Simulation summary

formula  symmetry  method  remark  formation energy [eV/atom]
TaWGeSi$_{3}$  P4mm  PET-OMAD-S (machine-learned potential)  -  -0.37
Ta$_{2}$TiMoP$_{4}$  Pmm2  DFT (PBEsol)  -  -1.00
CaNiRuSi$_{2}$  I-4m2  rSCAN  doubtful: it includes the strain energy of another functional's geometry  -0.72
CuTaGe  I4/mmm  PET-OMat-S (machine-learned potential)  -  -0.15
AlTiTa  P4/nmm  HSE06 hybrid DFT  doubtful: it includes the strain energy of another functional's geometry  -0.13
TiCuZnAl  Pmmm  DFT-LDA  -  -0.31
MnFe$_{2}$S$_{4}$  C2/m  r2SCAN meta-GGA  doubtful: it relaxed to a cell whose proportions differ from the given one's by over 8%  -0.57
LaScPt$_{2}$Zn  I-4m2  SevenNet-0 (machine-learned potential)  -  -1.05
Sr3PbO4  Amm2  HSE06 hybrid DFT  -  -2.31
LiBaSb  P6$_{3}$/mmc  r2SCAN meta-GGA  -  -1.15
TaVPt2Al2  P-4m2  vdW-DF-C09  -  -0.52
HfThCl8  I-4m2  HSE06 hybrid DFT  -  -2.08